DFT results

HSE06 run on Ir1 Sr2 Zn1 [#38] (remark: doubtful: it includes the strain energy of another functional's geometry) finished: formation enthalpy = -0.23 eV per atom
r²SCAN+D3(BJ) run on In1 Sb1 Se3 [#36] finished: formation enthalpy = -0.47 eV per atom